Computed values

hexagonal AlCuPdMg₃Y₃ in P-6, no. 174
functional: DFT-r2SCAN
⟨V_Bader⟩(Y): 18.1 Å^3
⟨V_Bader⟩(Mg): 9.0 Å^3
⟨V_Bader⟩(Pd): 38.3 Å^3
⟨V_Bader⟩(Cu): 40.2 Å^3
⟨V_Bader⟩(Al): 41.0 Å^3

BaBeUN3 in P21/m
functional: DFT-r2SCAN
⟨V_Bader⟩(Ba): 25.4 Å^3
⟨V_Bader⟩(Be): 1.7 Å^3
⟨V_Bader⟩(U): 16.8 Å^3
⟨V_Bader⟩(N): 16.8 Å^3

orthorhombic PdW₃B₃ in Cmcm, no. 63
functional: DFT-r2SCAN
⟨V_Bader⟩(W): 13.2 Å^3
⟨V_Bader⟩(Pd): 14.0 Å^3
⟨V_Bader⟩(B): 7.9 Å^3

hexagonal IrTi₃Hf₂ in P6₃/mmc, no. 194
functional: DFT-r2SCAN
⟨V_Bader⟩(Hf): 18.7 Å^3
⟨V_Bader⟩(Ti): 14.1 Å^3
⟨V_Bader⟩(Ir): 28.5 Å^3

monoclinic GaPt₂Mg₈ in C2/m, no. 12
functional: DFT-r2SCAN
⟨V_Bader⟩(Mg): 7.3 Å^3
⟨V_Bader⟩(Pt): 51.4 Å^3
⟨V_Bader⟩(Ga): 47.6 Å^3

triclinic MoWMg₂O₆ in P1, no. 1
functional: r2SCAN+U
⟨V_Bader⟩(Mg): 4.7 Å^3
⟨V_Bader⟩(W): 9.7 Å^3
⟨V_Bader⟩(Mo): 12.4 Å^3
⟨V_Bader⟩(O): 13.1 Å^3

rhombohedral barium silicofluoride in R-3m, no. 166
functional: DFT-r2SCAN
⟨V_Bader⟩(Ba): 24.7 Å^3
⟨V_Bader⟩(Si): 2.3 Å^3
⟨V_Bader⟩(F): 13.3 Å^3

Zr3NiGe2 in Pnma
functional: DFT-r2SCAN
⟨V_Bader⟩(Zr): 15.9 Å^3
⟨V_Bader⟩(Ni): 16.1 Å^3
⟨V_Bader⟩(Ge): 23.1 Å^3

monoclinic NpMnTl₂Te₄ in P2/m, no. 10
functional: r2SCAN+rVV10
⟨V_Bader⟩(Tl): 31.7 Å^3
⟨V_Bader⟩(Mn): 14.8 Å^3
⟨V_Bader⟩(Np): 22.3 Å^3
⟨V_Bader⟩(Te): 39.7 Å^3

monoclinic Na₃AsBr₆ in P2₁/c, no. 14
functional: r2SCAN+rVV10
⟨V_Bader⟩(Na): 9.9 Å^3
⟨V_Bader⟩(As): 15.7 Å^3
⟨V_Bader⟩(Br): 37.8 Å^3

orthorhombic Mo₆Nb₅Sc in Immm, no. 71
functional: DFT-r2SCAN
⟨V_Bader⟩(Sc): 10.2 Å^3
⟨V_Bader⟩(Nb): 15.5 Å^3
⟨V_Bader⟩(Mo): 19.1 Å^3

rhombohedral Ag₄Mg₂ScY in R-3m, no. 166
functional: DFT-r2SCAN
⟨V_Bader⟩(Y): 15.9 Å^3
⟨V_Bader⟩(Sc): 12.0 Å^3
⟨V_Bader⟩(Mg): 6.9 Å^3
⟨V_Bader⟩(Ag): 29.6 Å^3

Al2PuAmO6 in I-42m
functional: r2SCAN+U
⟨V_Bader⟩(Al): 3.0 Å^3
⟨V_Bader⟩(Pu): 16.3 Å^3
⟨V_Bader⟩(Am): 16.1 Å^3
⟨V_Bader⟩(O): 11.2 Å^3

CsTlGeO2Se in P-1
functional: r2SCAN+rVV10
⟨V_Bader⟩(Cs): 36.3 Å^3
⟨V_Bader⟩(Tl): 31.7 Å^3
⟨V_Bader⟩(Ge): 10.6 Å^3
⟨V_Bader⟩(O): 17.6 Å^3
⟨V_Bader⟩(Se): 35.8 Å^3

monoclinic SnPdLa₄ in P2₁/m, no. 11
functional: DFT-r2SCAN
⟨V_Bader⟩(La): 27.7 Å^3
⟨V_Bader⟩(Pd): 33.1 Å^3
⟨V_Bader⟩(Sn): 40.6 Å^3

cubic AgPd₄Y in F-43m, no. 216
functional: DFT-r2SCAN
⟨V_Bader⟩(Y): 14.7 Å^3
⟨V_Bader⟩(Pd): 17.7 Å^3
⟨V_Bader⟩(Ag): 19.3 Å^3

tetragonal Zn₄CuPt₅ in P4/mmm, no. 123
functional: DFT-r2SCAN
⟨V_Bader⟩(Pt): 18.0 Å^3
⟨V_Bader⟩(Cu): 10.2 Å^3
⟨V_Bader⟩(Zn): 10.0 Å^3

triclinic C₁₂H₁₈Cl₃NO₂Si₂Ti in P-1, no. 2
functional: r2SCAN+rVV10
⟨V_Bader⟩(N): 17.8 Å^3
⟨V_Bader⟩(H): 6.9 Å^3
⟨V_Bader⟩(Ti): 9.2 Å^3
⟨V_Bader⟩(Si): 4.2 Å^3
⟨V_Bader⟩(C): 12.7 Å^3
⟨V_Bader⟩(O): 14.2 Å^3

tetragonal Rh₂VNb in P4/mmm, no. 123
functional: DFT-r2SCAN
⟨V_Bader⟩(Nb): 13.9 Å^3
⟨V_Bader⟩(V): 9.4 Å^3
⟨V_Bader⟩(Rh): 17.5 Å^3

C16H20N2O6 in P-1
functional: r2SCAN+rVV10
⟨V_Bader⟩(C): 9.3 Å^3
⟨V_Bader⟩(H): 5.7 Å^3
⟨V_Bader⟩(O): 16.8 Å^3
⟨V_Bader⟩(N): 9.7 Å^3

orthorhombic Tl₂IBr₃ in Ibam, no. 72
functional: r2SCAN+rVV10
⟨V_Bader⟩(Tl): 32.4 Å^3
⟨V_Bader⟩(I): 41.0 Å^3
⟨V_Bader⟩(Br): 38.1 Å^3

Gd2Zn(SO4)2(TeO3)2 in P-1
functional: DFT-r2SCAN
⟨V_Bader⟩(Gd): 14.3 Å^3
⟨V_Bader⟩(Zn): 8.5 Å^3
⟨V_Bader⟩(Te): 19.2 Å^3
⟨V_Bader⟩(S): 3.5 Å^3
⟨V_Bader⟩(O): 15.0 Å^3

Ti3Ir2Pt in P4/mmm
functional: DFT-r2SCAN
⟨V_Bader⟩(Ti): 9.3 Å^3
⟨V_Bader⟩(Ir): 20.6 Å^3
⟨V_Bader⟩(Pt): 21.5 Å^3

monoclinic C₁₄H₁₂FNO₂ in Pc, no. 7
functional: r2SCAN+rVV10
⟨V_Bader⟩(C): 10.1 Å^3
⟨V_Bader⟩(H): 5.9 Å^3
⟨V_Bader⟩(O): 15.8 Å^3
⟨V_Bader⟩(N): 15.7 Å^3
⟨V_Bader⟩(F): 15.9 Å^3